Computed values

Ge6Si3C [Cm, no. 8]
functional: PET-OMat-S (machine-learned potential)
bulk elastic modulus: 77 GPa

titanium niobium silicide (TiNbSi4) [F222, no. 22]
functional: PET-OMAD-S (machine-learned potential)
lowest optical-branch frequency at the BZ center (negative for an imaginary mode): 177.9 cm⁻¹

Ga2PAs(11-20) surface [P3m1, no. 156], 5.9 Å film
functional: PBEsol
EA: 4.61 eV

Ge2SnSiO8 [Pmmm]
functional: rigid-ion Morse (force field)
bulk elastic modulus: 272 GPa

cesium rubidium chloride (Cs3RbCl4) [Cmmm, no. 65], Cl(i)⁰, 32-atom cell
functional: PBE+rVV10L
calculated maximum gap around the Fermi energy: 3.249 eV
calculated E_LUMO − E_HOMO: 0.671 eV

HInO2(100) surface [Pmn21, no. 31], 16.7 Å film
functional: PBE+D4
EA: 4.88 eV

titanium palladium silicide (Ti3PdSi4) [Pm, no. 6]
functional: optB88-vdW
electronic DOS in a window of about ±0.4 eV centered on the Fermi energy: 0.599 states/eV per atom

monoclinic copper germanium sulfide(010) surface, 16.7 Å film
functional: PW91
EA: 4.59 eV